DFT results

## YVO4 [I41/amd], Ir substituting for V, 16.7% Ir
HSE06 results
theoretical largest spacing between adjacent energy levels near the Fermi level: 2.127 eV
theoretical E$_{LUMO}$ − E$_{HOMO}$: 2.127 eV
measured: undoped YVO4 (I41/amd): band gap = 3.8 eV

## SnNiCuAg [#40], (0 1 0) slab, 8.9 Å film
LDA results
remark: doubtful: it includes the strain energy of another functional's geometry
surface energy: 1.11 J m-2

## GaCuMn [#189], (10-10) slab, 14.1 Å film
r2SCAN+rVV10 results
net magnetization: 1.28 μB/atom

## Ga$_3$PtY$_3$ [#2], Zn$_\text{Ga}$ center (next to 1 Ga and 3 Pt), 1 in 12
HSE06 results
density of states within about 0.4 eV of the Fermi energy: 0.472 states/eV per atom

## HfN [#194]
PBEsol results
remark: doubtful
mean Fermi speed: 5.315 10⁵ m/s

## Sn$_2$PtLa [#11], Bi$_\text{Sn}$ center (site 1 of 3), 1 in 16
N12 results
remark: doubtful: it includes the strain energy of another functional's geometry
substitution energy E$_{sub}$: 0.56 eV

## Mg4Ag3In [P4/mmm], neutral Ag vacancy (site 2 of 3), 64-atom cell
LDA results
density of states within about 0.4 eV of the Fermi energy: 0.280 states/eV per atom

## Mg4RhCu3 [P4/mmm], neutral Rh-on-Cu antisite (site 1 of 3), 32-atom cell, from the pure elements
r²SCAN results
defect formation energy: -1.06 eV

## RuNaRb$_2$F$_6$ [#225], (1 1 0) slab, 9.0 Å film
HSE06 results
CBM depth below vacuum: 3.49 eV

## CuB2C8N8, P substituting for N (site 1 of 3) in a sheet, 1 in 8
optPBE-vdW results
remark: doubtful
ionization potential: 6.98 eV

## Fe$_2$Cs$_6$O$_5$ [#8], K$_\text{Cs}$ center (18-fold site), 1 in 12
GW (G0W0 from r2SCAN) results
theoretical largest spacing between adjacent energy levels near the Fermi level: 2.398 eV
theoretical E$_{LUMO}$ − E$_{HOMO}$: 2.398 eV

## Al$_3$Ga$_3$P$_5$Sb [#8], Ge$_\text{Al}$ center (site 1 of 3), 1 in 9
vdW-DF-C09 results
remark: doubtful: it includes the strain energy of another functional's geometry
substitution energy E$_{sub}$: 1.93 eV